Calculated properties

Ni3V2O8 in Cmce by r2SCAN+U -> calculated density 4.85 g/cc, E_hull (compound itself excluded from the hull) -24 meV/atom [measured: density 4.86 g/cm³ (powder, X-ray density, X-ray and neutron diffraction)]
monoclinic Hg2P2Se6 in C2/c by r2SCAN+rVV10 -> calculated density 6.11 g/cc, E_hull (compound itself excluded from the hull) -33 meV/atom, cohesive energy per atom 2.67 eV/atom [measured: density 6.2 g/cm³ (monoclinic, calculated from X-ray cell)]